DFT results

Compound & Symmetry & System & Method & E_surf [J/m²] \\
\hline
CoNi₄Cu(101) & P4/mmm & 7.2 Å slab & SevenNet-l3i5 (machine-learned potential) & 2.25 \\